Calculated properties

gaseous TiCl3(hmds), name: (bis(trimethylsilyl)amido)trichlorotitanium by G0W0@ωB97X-D3(BJ)//ωB97X-D3(BJ) (remark: not checked against measurements) => BE of occupied level 25 (levels counted from the highest, degeneracies grouped) 25.2 eV